Computed values

crystal  system  method  remark  result
gaseous CoH2F  name: fluorodihydridocobalt  r2SCAN-D4//ωB97X-D3(BJ)  a ground state's spin is unsure; a species has a lower, rearranged form  electronic energy difference E(quintet) − E(singlet) 0.05 eV
gaseous FeBr(CO)4⁺  singlet, cation of: bromotetracarbonyliron  B2GP-PLYP-D3(BJ)//ωB97X-D3(BJ)  a ground state's spin is unsure  electronic energy difference E(quintet) − E(singlet) 0.46 eV; ΔE(singlet → triplet) excluding zero-point energy 0.53 eV
gaseous MnBr(CO)3  name: bromotricarbonylmanganese  PBE0-D3(BJ)//ωB97X-D3(BJ)  -  electronic energy difference E(quintet) − E(singlet) 0.25 eV; ΔE(singlet → triplet) excluding zero-point energy 0.37 eV